Calculated properties

[LAK on r2SCAN geometries] reduced-density amorphous InGaZnO₄ (ρ = 5.53 g cm⁻³), O atom (bonded to 2 In, 1 Ga and 1 Zn; 3.01 Å from the defect) at an O vacancy holding one H (charge -1; as H on metal; the missing O was bonded to 1 Ga and 3 Zn; nearest metals Zn at 2.0 Å, Ga at 2.2 Å, Zn at 2.5 Å, Zn at 2.5 Å and Zn at 2.7 Å) (remark: such values missed their lab check; a learned potential made the glass; it may ionize in a larger cell; metals trap two of the electrons, and in HSE06 such forms are almost never as stable as charge +1): quadrupole coupling C_Q of ¹⁷O = -3.51 MHz